Simulation summary

SevenNet-l3i5+D3(BJ) (machine-learned potential) gives K$_{2}$AuF$_{5}$ [#63] a formation energy from the elements of -2.00 eV per atom.

GGA-PBE gives Ga2AlP3 [C222] a formation energy from the elements of -0.49 eV per atom.

r²SCAN predicts that MgAl$_{2}$TiO$_{6}$ [#123] has a formation energy from the elements of -2.66 eV per atom.

Experimentally, GaN (P63mc) has a formation enthalpy of -37.7 kcal/mol (standard heat of formation extracted from N2 equilibrium pressure curve, equilibrium N2 pressure). WC predicts that hexagonal GaN has a formation energy from the elements of -0.51 eV per atom.

TPSS predicts that K$_{2}$SeO [#186] (remark: doubtful: it includes the strain energy of another functional's geometry) has a formation energy from the elements of -0.96 eV per atom.

r²SCAN gives Ru2FeSi [Fm-3m] (remark: doubtful: it includes the strain energy of another functional's geometry) a formation energy from the elements of -0.45 eV per atom.

SevenNet-l3i5 (machine-learned potential) gives GdInGa$_{2}$O$_{6}$ [#8] a formation energy from the elements of -2.08 eV per atom.

GGA-PBEsol predicts that TiSn$_{2}$PtSe$_{8}$ [#12] has a formation energy from the elements of -0.51 eV per atom.

SevenNet-l3i5 (machine-learned potential) gives Sr$_{2}$SnNbO$_{6}$ [#123] a formation energy from the elements of -2.44 eV per atom.

r²SCAN predicts that ordered Cs$_{0.8}$Rb$_{0.2}$F [#12] (remark: doubtful: it includes the strain energy of another functional's geometry) has a formation energy from the elements of -2.85 eV per atom.

GGA-PBEsol predicts that IrAgCu [#156] has a formation energy from the elements of 0.19 eV per atom.

When BaH2 (Pnma) is measured, the formation enthalpy is -40.8 kcal/mol, or -0.59 eV/atom (298 K). GGA-PBE predicts that BaH$_{2}$ [#225] has a formation energy from the elements of -0.48 eV per atom.

PET-MAD-S 1.6 (machine-learned potential) gives ScAl$_{2}$BSb$_{4}$ [#156] a formation energy from the elements of -0.01 eV per atom.

GGA-PBEsol gives ScTaTi4 [F-43m] (remark: doubtful: it includes the strain energy of another functional's geometry) a formation energy from the elements of 0.28 eV per atom.

SCAN predicts that wurtzite BeTe (remark: doubtful: it includes the strain energy of another functional's geometry) has a formation energy from the elements of -0.45 eV per atom.

GGA-PBE predicts that Li2SrTa2Se7 [I4/mmm] has a formation energy from the elements of -0.90 eV per atom.

PET-OMat-S (machine-learned potential) predicts that Ti$_{2}$CSi [#166] has a formation energy from the elements of -0.74 eV per atom.

AM05 predicts that TiNb5W2C4 [Pm] has a formation energy from the elements of -0.50 eV per atom.

PET-OMat-S (machine-learned potential) predicts that Re2SeTe3 [P3m1] (remark: doubtful: it includes the strain energy of another functional's geometry) has a formation energy from the elements of 0.14 eV per atom.

PBE+D3(BJ) predicts that TaReS$_{3}$Te [#156] has a formation energy from the elements of -0.52 eV per atom.

MACE-MPA-0 (machine-learned potential) predicts that AsGaSc$_{2}$N$_{4}$ [#6] has a formation energy from the elements of -0.83 eV per atom.

MACE-MPA-0 (machine-learned potential) predicts that FeCo$_{2}$B [#62] has a formation energy from the elements of -0.22 eV per atom.

PET-OMat-S (machine-learned potential) predicts that SnHfGe$_{2}$ [#115] has a formation energy from the elements of 0.27 eV per atom.

GGA-PBE predicts that ordered In$_{0.2}$Ga$_{0.4}$Al$_{0.4}$Sb [#160] has a formation energy from the elements of -0.14 eV per atom.

GGA-PBE gives BeCdZn$_{6}$S$_{8}$ [#111] a formation energy from the elements of -0.80 eV per atom.

optB86b-vdW predicts that Al5Co2MnPtNi [Pm] (remark: doubtful: it includes the strain energy of another functional's geometry) has a formation energy from the elements of -0.61 eV per atom.

Experiment gives AlCu (C2/m) a formation enthalpy of -9.5 kcal/mol, or -0.206 eV/atom (298 K). PET-OMat-S (machine-learned potential) predicts that AlCu [#65] has a formation energy from the elements of -0.05 eV per atom.

Experimentally, CaCl2 (Pnnm) has a formation enthalpy of -795.4 kJ/mol (298 K). r²SCAN gives orthorhombic CaCl$_{2}$ [#58] (remark: doubtful: it includes the strain energy of another functional's geometry) a formation energy from the elements of -2.71 eV per atom.

r2SCAN+rVV10 predicts that InB2N3 [C2/m] (remark: doubtful: the cells may differ in a second way, such as a distortion that only some of them made, so their differences needn't come from the stated change) has a formation energy from the elements of -0.57 eV per atom.

MACE-MPA-0 (machine-learned potential) predicts that InAlBN$_{3}$ [#156] has a formation energy from the elements of -0.42 eV per atom.

MACE-MPA-0 (machine-learned potential) predicts that Mg3PdCu8 [P-4m2] has a formation energy from the elements of -0.17 eV per atom.

r2SCAN+rVV10 gives Pt$_{2}$VSi [#11] (remark: doubtful: it includes the strain energy of another functional's geometry) a formation energy from the elements of -0.46 eV per atom.